Simulation summary

crystal & system & functional & ionization energy [eV] \\
\hline
baddeleyite-type niobium oxynitride (001) & outermost layer N, subsurface O, from the bulk band edges & DFT-HSE06 & 7.68 \\